{"compound": "underdense amorphous InGaZnO4 of density 4.75 g/cm³", "system": "O atom (bonded to 2 Ga and 1 Zn; 2.87 Å from the defect) at interstitial H (charge -1; as a hydroxyl; nearest metals Zn at 2.4 Å, In at 2.7 Å, Ga at 3.0 Å, Zn at 3.4 Å and Zn at 4.0 Å)", "method": "HSE06 on r²SCAN geometries", "remark": "such values missed their lab check; a learned potential made the glass; metals trap two of the electrons, and in HSE06 such forms are almost never as stable as charge +1; includes a lasting rearrangement of the glass", "oxygen-17 quadrupolar coupling C_Q [MHz]": 5.32}